Computed values

We ran r2SCAN+rVV10 on the reaction O-H* + Ni(dmap)2 → O-Ni(dmap)* + Hdmap (Ni(dmap)2 = bis(1-dimethylamino-2-propoxo)nickel) at a full inhibitor layer of (dimethylamino)trimethylsilane (bound by SiMe3(NMe2) + H* → SiC3H9* + C2H7N; 0.7 per nm²) on methylated amorphous SiO2 (a model of SiOCH), with 2.8 Si-CH3 and 1.4 OH per nm² (1.45 nm² cell) (remark: an unconfirmed saddle; one patch of a glass that a learned potential made; the slab may have a lower form) and found that its Bader atomic charge of the H atom taking part in the reaction, at the transition state is 0.64 e and its Bader atomic charge of the Ni atom taking part in the reaction, at the transition state is 1.16 e.
We ran r2SCAN+rVV10 on the reaction [C3H3N2]H* + HfCl4 → [C3H3N2]HfCl3* + HCl at a full inhibitor layer of imidazole (bound by imidazole + OH* → C3H3N2* + H2O; 3.3 per nm²) on a-HfO2 with an OH site density of 6.7 sites/nm² (slab cell with a surface area of 1.19 nm²) (remark: an unconfirmed saddle; one patch of a glass that a learned potential made) and found that its Bader atomic charge of the H atom taking part in the reaction, at the transition state is 0.43 e, its Bader atomic charge of the N atom taking part in the reaction, at the transition state is -1.39 e, its Bader atomic charge of the Hf atom taking part in the reaction, at the transition state is 2.50 e and its Bader atomic charge of the Cl atom taking part in the reaction, at the transition state is -0.49 e.
When the reaction [C3H2N2]H* + Hf(NMe2)4 → [C3H2N2]Hf(NMe2)3* + HNMe2 (Hf(NMe2)4 = tetrakis(dimethylamido)hafnium) at a full inhibitor layer of imidazole (bound by imidazole → C3H3N2* + ½ H2; 6.1 per nm²), less one molecule per cell, on bare W(110) (1.48 nm² cell) is calculated with r2SCAN+rVV10, the Bader atomic charge of the H atom taking part in the reaction, at the transition state is 0.47 e and the Bader atomic charge of the Hf atom taking part in the reaction, at the transition state is 2.43 e.
When the reaction C4H10O3P* + H2O → BuPO3H2 + OH* at a full inhibitor layer of butylphosphonic acid (bound by BuPO3H2 → PC4H10O3* + ½ H2; 5.6 per nm²) on clean TiN(100) surface (slab cell with a surface area of 1.78 nm²) is calculated with r2SCAN+rVV10, the Bader atomic charge of the H atom taking part in the reaction, at the transition state is 0.65 e.
We ran r2SCAN+rVV10 on the reaction O-H* + Hf(NEtMe)4 → O-Hf(NEtMe)3* + HNEtMe (Hf(NEtMe)4 = tetrakis(ethylmethylamido)hafnium) on disordered RuO2 layer on Ru(0001), with 3.8 OH per nm² (a model of ruthenium's native oxide) (slab cell with a surface area of 1.57 nm²) (remark: a structure isn't fully relaxed; one patch of a glass that a learned potential made) and found that its Bader atomic charge of the H atom taking part in the reaction, at the transition state is 0.58 e, its Bader atomic charge of the Hf atom taking part in the reaction, at the transition state is 2.53 e and its Bader atomic charge of the N atom taking part in the reaction, at the transition state is -1.21 e.
When the reaction [C4H9O3P]H* + Ru(EtCp)2 → [C4H9O3P]Ru(EtCp)* + EtCpH (Ru(EtCp)2 = bis(ethylcyclopentadienyl)ruthenium) at a full inhibitor layer of butylphosphonic acid (bound by BuPO3H2 + OH* → PC4H10O3* + H2O; 3.4 per nm²) on Mo native oxide, modeled as a-MoO3 with 4.1 OH/nm² (slab cell with a surface area of 1.46 nm²) is calculated with r2SCAN+rVV10 (remark: its electronic state is in doubt; may be too low, as electrons probably enter the slab's coarsely sampled conduction band; one patch of a glass that a learned potential made), the Bader atomic charge of the H atom taking part in the reaction, at the transition state is 0.46 e, the Bader atomic charge of the Ru atom taking part in the reaction, at the transition state is 0.85 e and the Bader atomic charge of the C atom taking part in the reaction, at the transition state is -0.18 e.